{"compound": "Cs2Sn2PSb", "space_group": "P3m1", "method": "PBEsol", "computed energy gap [eV]": 0.41}
{"compound": "BPt6Y2", "space_group": "Fm-3m", "method": "HSEsol", "computed energy gap [eV]": 0.00}
{"compound": "ScCoFeGe2", "space_group": "F222", "method": "PBEsol+DMFT", "computed energy gap [eV]": 0.00}
{"compound": "GaGe5", "space_group": "P-3m1", "method": "PBEsol", "computed energy gap [eV]": 0.00}
{"compound": "InSi", "space_group": "Amm2", "method": "LDA", "computed energy gap [eV]": 0.00}
{"compound": "zinc-blende cadmium(II) telluride", "method": "vdW-DF-cx", "computed energy gap [eV]": 0.57, "measured": "band gap = 1.44 eV (298 K)"}
{"compound": "Hg2SSeTe2Zn2", "space_group": "Cmm2", "method": "sX-LDA", "computed energy gap [eV]": 0.45}
{"compound": "KNaO2Tl2", "space_group": "Cm", "method": "PBEsol", "computed energy gap [eV]": 0.94}
{"compound": "In2La4O", "space_group": "I4/mmm", "method": "LDA", "computed energy gap [eV]": 0.00}
{"compound": "ClISn", "space_group": "Pnma", "method": "rVV10", "computed energy gap [eV]": 2.27}
{"compound": "HgCd3S3Se", "space_group": "R3m", "system": "on the lattice of HgZn3S3Se", "method": "HSE06", "computed energy gap [eV]": 1.49}
{"compound": "N2ScY", "space_group": "Pmm2", "method": "HISS", "computed energy gap [eV]": 1.49}
{"compound": "H4La4S2SeTe", "space_group": "C2/m", "system": "+2.4% isotropic strain within the (001) plane", "method": "HSE06", "computed energy gap [eV]": 2.81}
{"compound": "Se2TaTe2W", "space_group": "P3m1", "system": "biaxially strained by +1% in the (0001) plane, cell otherwise fixed", "method": "v2-sregTM", "computed energy gap [eV]": 0.00}
{"compound": "GeIn2N4Sn", "space_group": "I-42m", "method": "HSE06", "computed energy gap [eV]": 0.00}
{"compound": "Ca3F8Hg", "space_group": "Pm-3m", "method": "HSE06", "computed energy gap [eV]": 5.12}